When a single Mg adatom at a B step (with a triangular microfacet) of Mg(0001) is calculated with r2SCAN+rVV10, the shortest distance to an Mg atom at the bottom of the step is 3.00 angstrom and the unsigned Hirshfeld atomic spin moment at the foot of the step is 0.00 μ_B.